DFT results

compound; symmetry; functional; remark; mixing energy relative to HfGe3Si2N8 and HfZr3Si2N8 in the Pm structure [meV/atom]
ZrHfGe2Si2N8; Pm; PET-OMat-S+D3(BJ) (machine-learned potential); doubtful: the cell and its end members may not have kept one structure; 17.77